DFT results

[LAK on r²SCAN geometries] a-GaZnO (Ga:Zn = 1:1), O atom (bonded to 1 Ga and 2 Zn; 2.72 Å from the defect) at interstitial H (charge -1; as H on metal; nearest metals Zn at 1.7 Å, Zn at 1.7 Å, Ga at 3.1 Å, Ga at 3.2 Å and Ga at 3.4 Å) (remark: such values missed their lab check; a learned potential made the glass; usually not the lowest form at this charge): quadrupole coupling C_Q of ¹⁷O = 4.26 MHz
[r²SCAN+rVV10] fluorinated hexagonal (wurtzite) ZnO(101̄0) with a surface F density of 11.9 nm⁻², F atom (bonded to 2 Zn of the surface) of reacted ClF3 (split into ClF2 (on O and Zn) and F (on Zn)), coverage 0.75 per nm² (remark: the surface is metastable, as it has a lower form; other products may be lower): shortest bond length F-Zn (to the surface) = 1.99 Å, longest bond length F-Zn (to the surface) = 2.11 Å, height above the adsorbate-free surface's top heavy atom = -0.8 Å
[PBEsol ΔSCF on r²SCAN+rVV10 geometries] Co(0001) (clean surface), surface Co atom (bonded to 9 Co, and to N of the adsorbate; 0.2 Å above the adsorbate-free surface's top heavy atom) beside intact adsorbed NH3, coverage 1.19 per nm² (remark: about the mean of a spin-split line): core-level Co 2p3/2 binding-energy shift (relative to the substrate's own line) = -0.10 eV
[rev-vdW-DF2] unmodified TiN (100) surface, ordered monolayer of the phosphonic acid C11H25O4P (R-PO(OH)2 → RPO3H* + ½ H2, R = 11-hydroxyundecyl), 3.2 molecules per nm², 2 per cell: number of gauche bonds in the tails = 0 per cell, mean number of bonds to the surface = 2 per molecule, mean bond length from the molecule's O to the surface's Ti = 2.09 Å
[ωB97M-V/SMD//B3LYP-D4] intermediate in the aqueous oxidation of the Si-H bond of SiH(OH)2-H by HO2⁻, 3 further explicit waters, etchant at 1 mol/L, multistep oxidation; at this point: adduct: Si-H Wiberg bond order (bond to the leaving group) = 0.82, intrinsic atomic orbital charge on the central Si = 1.36 e, intrinsic atomic orbital charge on the leaving H = -0.27 e
[DD-r²SCAN] alpha-quartz SiO2 (space group P3221), F on O's site next to Hf on Si's site, net spin 0 μB at charge +1 and 1 μB at charge 0, in a metastable form at charge +1 (remark: it has rearranged away from the named sites; one charge is never the lowest (negative U)): transition level above valence band (+1/0) = 7.32 eV, transition level below conduction band (+1/0) = 3.26 eV
[DFT-r2SCAN] amorphous oxide with a metal composition of In:Ga:Zn = 1:2:1, O atom (bonded to 2 Ga and 1 Zn; to 3 Ga and 1 Zn without the defect; 2.26 Å from the defect) at an O vacancy (charge +2; the missing O was bonded to 1 In, 2 Ga and 1 Zn; nearest metals In at 2.2 Å, Ga at 2.3 Å, Ga at 2.3 Å, Zn at 2.4 Å and Ga at 3.2 Å) (remark: not checked against measurements; a learned potential made the glass; includes a lasting rearrangement of the glass; without the cell's charged background, about 0.2 eV higher per unit of positive charge; with the core hole its sign may differ): initial-state O 1s binding-energy shift (relative to its element's mean in the defect-free film) = 0.55 eV, initial-state O 1s binding-energy shift (relative to the same atom without the defect) = -0.38 eV
[HISS] sapphire (Al₂O₃), Ni incorporated on the Al sublattice, net spin 1 μB at charge 0 and 2 μB at charge -1 (remark: such barriers missed their lab check, and real ones can be far lower): Marcus capture barrier (hole capture at charge -1) = 0.17 eV
[PBEsol ΔSCF on r²SCAN+rVV10 geometries] Al(111) (clean surface), C atom (in C4F4; bonded to 2 F and C, and to Al of the surface) of reacted hexafluorobutadiene (split into 2 × F (on Al) and C4F4 (on Al)), coverage 0.91 per nm² (remark: its lab check passed, but had no case like this; other products may be lower): core-level C 1s binding energy (from the Fermi level, calibrated to one measured line) = 287.26 eV
[PBEsol + non-self-consistent spin-orbit coupling on rescaled r²SCAN geometries] Al₃Pd₂ (space group P3̄m1), free-standing [101̄0] nanowire (d = 0.74 nm), 20 atoms per repeat, as Al12Pd8, 300 K, current along the wire (remark: not checked against measurements; partly reconstructed from the ideal cut; a lower structure may have been missed; very sensitive to the Fermi level): ballistic conductance (Fermi level shifted by -0.2 eV) = 1.32 G₀, ballistic conductance (Fermi level shifted by -0.1 eV) = 1.20 G₀, ballistic conductance (Fermi level shifted by +0.1 eV) = 3.16 G₀, ballistic conductance (Fermi level shifted by +0.2 eV) = 2.56 G₀
[HISS] N on O's site with added H near the interface of amorphous Al2O3 on amorphous InGaZn4O7, 0.3 Å into the amorphous Al2O3 from interface 1 (remark: one site in one model; includes a wider rearrangement of the stack; the same calculation in HSE06 missed its lab check): transition level above valence band of amorphous InGaZn4O7 (+3/0) = 1.50 eV
[DFT-PBEsol] Ba-doped m-HfO₂ (P21/c), 6.25 cat% Ba, with 3.12% compensating O vacancies, clamped to the polar phase's (001) plane at -2% biaxial strain, in its own lowest orientation, one quasi-random Hf30Ba2O62 cell (remark: not checked against measurements; the monoclinic phase is strongly distorted): energy relative to the polar Pca21 film = 6.8 meV per formula unit
[r²SCAN on HSE06 geometries] monoclinic ZrO₂ (space group P2₁/c), Mg incorporated on the Zr sublattice neighboring Ta incorporated on the Zr sublattice, charge 0, spin 1/2, about C1 symmetry, nucleus: Zr with 7 O at 2.03 to 2.27 Å, 2.2 Å from the atom with the most spin (remark: this charge is never the stable one; the isotropic part lacks core polarization; in a test radical the isotropic part was over 25% off the all-electron value): axial ⁹¹Zr hyperfine coupling b (A∥ = a + 2b) = 0.59 MHz
[DFT-HSE06] bixbyite In₂O₃ (space group Ia3̄), Zr incorporated on the In sublattice neighboring the O self-interstitial, in its lowest form at each charge (remark: not checked against measurements): transition level above the valence band top at a hydrostatic volume change of -1.5% (+1/-1) = 2.080 eV, transition level above the valence band top at a hydrostatic volume change of +1.5% (+1/-1) = 2.079 eV, transition level above the valence band top at -2% biaxial strain in the (001) plane in the most favourable orientation (+1/-1) = 2.081 eV, transition level above the valence band top at +2% biaxial strain in the (001) plane in the most favourable orientation (+1/-1) = 2.068 eV, transition level above the valence band top at -1% strain under uniaxial stress along [110] in the most favourable orientation (+1/-1) = 2.070 eV, transition level above the valence band top at +1% strain under uniaxial stress along [110] in the most favourable orientation (+1/-1) = 2.076 eV
[harmonic transition-state theory on rev-vdW-DF2] NiCl₂* → NiCl* + Cl* on the Ni-terminated (100) surface of δ-Ni₂Si (b < a < c setting) with 3.8 N(CH₃)₂/nm² preadsorbed, 1.05 nm² cell (remark: this method missed its lab check on clean surfaces' barriers; the surface itself rearranges; the layer rearranges into a higher form than its reference, and a lower one may exist): log10 of the forward rate constant in s⁻¹ (200 °C) = 11.8, log10 of the forward rate constant in s⁻¹ (300 °C) = 12.0, log10 of the forward rate constant in s⁻¹ (400 °C) = 12.1, log10 of the reaction probability per collision from the gas (300 °C, if the layer doesn't block it) = 0.0
[RPBE] LiF (space group Fm3̄m), in shear on (111) along [11-2], other stresses relaxed (remark: past the first instability in r2SCAN): true shear stress (at 21% shear strain) = 5.53 GPa, true shear stress (at 24.5% shear strain) = 6.01 GPa, true shear stress (at 28% shear strain) = 6.36 GPa, true shear stress (at 31.5% shear strain) = 6.54 GPa, true shear stress (at 35% shear strain) = 6.62 GPa, true shear stress (at 38.5% shear strain) = 6.57 GPa
[r²SCAN ΔSCF on HSE06 geometries] 4H-SiC substrate with its polar faces covered by nitrided SiO₂, O atom (bonded to 2 Si at 1.63 Å with an angle of 122°; 4.3 Å from the defect's centre; 3.1 Å into the amorphous SiO2 from the interface at the Si face (0001) of 4H-SiC) at an O vacancy (charge 0; 5.4 Å into the amorphous SiO2 from the interface at the C face (000-1) of 4H-SiC) in a stack (remark: atoms' shifts narrowly missed their lab check; one small model of the interface): core-level O 1s binding-energy shift (relative to the same atom without the defect) = -0.06 eV
[transition-state theory on HSE06-D3(BJ)//r²SCAN+rVV10 with a ωB97M-V cluster correction] β-Si3N4(0001) with 6.0 NH2 and 6.0 NH per nm², etch step (*N)2(*NH)Si(SH) + HF(g) → (*N)2(*NH)SiF + H2S(g) (HF replacing SH), 1.50 nm² cell (remark: r2SCAN+rVV10 missed its lab check on barriers): log10 of the rate constant of crossing the barrier in s⁻¹ (from the adsorbed state, 25 °C) = -24.0, log10 of the rate constant of crossing the barrier in s⁻¹ (from the adsorbed state, 250 °C) = -8.3, log10 of the rate constant of crossing the barrier in s⁻¹ (from the adsorbed state, 600 °C) = 0.1
[r²SCAN+rVV10//rev-vdW-DF2] reaction 13/5 Ti5Si3(s) + SiCl4(g) → 11/5 Ti5Si4(s) + 2 TiCl2(s) (remark: not checked against measurements): electronic reaction energy = -3.76 eV, reaction free energy with each gas at 1 bar (200 °C) = -2.58 eV, reaction free energy with each gas at 1 bar (300 °C) = -2.35 eV, reaction free energy with each gas at 1 bar (400 °C) = -2.12 eV
[DFT-PBEsol] 3C-GaP, Ti interstitial, in the lowest form on its migration path (remark: not checked against measurements): isotropic principal value of the elastic dipole (positive if it expands the crystal) (charge +1, Fermi level at the valence band top) = 5.6 eV
[HSE06 on r²SCAN+rVV10 geometries] zinc blende AlN co-doped with 4.17% Sr and 4.17% Ge on the cation sites, stress-free, one quasi-random Al44Sr2Ge2N48 cell (remark: not checked against measurements): energy relative to the wurtzite phase = 68.6 meV per formula unit
[optB86b-vdW] monolayer HfSe2 on a polar monolayer of CuBiP2Se6, √3×√3 on 1×1 cells, rotated by 30°, the polar layer strained to fit, the polar layer's dipole towards HfSe2, which lies on its side with the Cu (remark: not checked against measurements): computed band gap = 0.46 eV
[DFT-HSE06] C (space group Fd-3m), Mg on C's site next to O on C's site, charge +1, spin 3/2, about Cs symmetry, nucleus: Mg with 1 O at 1.72 Å and 10 C at 1.87 to 2.58 Å, part of the defect, 2.35 Å from the atom with the most spin (remark: the ground state is unsure; the isotropic part lacks core polarization): principal ²⁵Mg hyperfine value (smallest in size) = 4.21 MHz, principal ²⁵Mg hyperfine value (middle in size) = 6.82 MHz, principal ²⁵Mg hyperfine value (largest in size) = 10.4 MHz
[RPBE//rev-vdW-DF2] NH₂NH on N(CH₃)₂-precovered Mo(321) (3.6 N(CH₃)₂/nm²), 1.11 nm² cell (remark: the same calculation in rev-vdW-DF2 missed its lab check on clean surfaces): formation energy (against NH3(g) and H2(g)) = 1.35 eV, change in adsorption energy from the clean surface (positive if weaker) = 0.82 eV